DFT results

crystal & space group & case & functional & onset of strong absorption (10 per μm) [eV] & reflectance at 589 nm [%] & refractive index at 589 nm & extinction coefficient at 589 nm & refractive index at 193 nm & extinction coefficient at 193 nm \\
\hline
AuAlS2 & R3m & - & LAK & 2.675 & 27.59 & 3.211 & 0.057 & 2.527 & 1.764 \\
tetragonal Hf$_{2}$ZrPbO$_{8}$ & #111 & - & TPSS & 2.591 & 21.81 & 2.752 & 0.008 & 2.433 & 0.994 \\
tetragonal Ca$_{2}$TiGeO$_{6}$ & #87 & - & r²SCANh & 4.866 & 13.03 & 2.130 & 0.000 & 1.899 & 0.570 \\
orthorhombic AuS$_{2}$Cl & #20 & +0.5% uniaxial strain parallel to [100] & r²SCAN+D3(BJ) & 1.499 & 46.33 & 3.494 & 2.417 & 2.009 & 1.245 \\